Computed values

| compound | symmetry | system | method | remark | a_iso(⁷³Ge) [MHz] | uniaxial part (A∥ − A_iso)/2 of the Ge-73 hyperfine tensor [MHz] |
|---|---|---|---|---|---|---|
| Ge (germanium) | - | complex formed by a germanium vacancy and a germanium vacancy (V_Ge–V_Ge), at the measured lattice, charge -3, spin 1/2, about C1 symmetry, nucleus: Ge with 4 Ge at 2.45 to 2.52 Å, 2.52 Å from the atom with the most spin | PBEsol on HSE06 geometries | probably depends on the cell's size; sensitive to the k-mesh; rough, as it's sensitive to the k-mesh; the isotropic part lacks core polarization | -9.45 | -1.14 |
| zinc-blende SiGe | - | hydrogen interstitial (H_i), an ordered alloy, charge 0, spin 1/2, about C3v symmetry, nucleus: Ge with 4 Si at 2.40 to 2.42 Å, 4.0 Å from the atom with the most spin, mean of 3 alike | PBEsol on HSE06 geometries | this charge is never the stable one; probably depends on the cell's size; sensitive to the k-mesh; the isotropic part lacks core polarization | -1.33 | -1.08 |
| α-alumina | - | complex formed by a hydrogen interstitial and germanium substituting for aluminum (H_i–Ge_Al), charge -1, spin 1/2, about C3 symmetry, nucleus: Ge with 1 H at 1.48 Å and 3 O at 1.95 Å, part of the defect and with the most spin | HSE | the isotropic part lacks core polarization | -1181 | -16.5 |
| argutite (germanium dioxide) | - | oxygen vacancy (V_O), charge +1, spin 1/2, about C2v symmetry, nucleus: Ge with 6 O at 1.87 to 1.91 Å, 3.42 Å from the atom with the most spin, mean of 4 alike | DD-PBE0 on HSE06 geometries | this charge is never the stable one; the isotropic part lacks core polarization | -10.6 | -0.27 |
| diamond cubic Si | Fd-3m | Ge on Si's site next to interstitial Si, charge -1, spin 1/2, about Cs symmetry, nucleus: Ge with 4 Si at 2.34 to 2.53 Å, part of the defect and with the most spin | r²SCAN on HSE06 geometries | probably depends on the cell's size; sensitive to the k-mesh; the isotropic part lacks core polarization | -0.33 | -7.07 |